{"compound": "a single Ti adatom at an A step (with a square microfacet) of Zr(0001)", "method": "PBEsol", "remark": "functionals disagree on its spin", "first-neighbour Zr distance at the step foot [Å]": 2.75, "absolute Hirshfeld spin moment at the foot of the step [Bohr magnetons]": 0.86}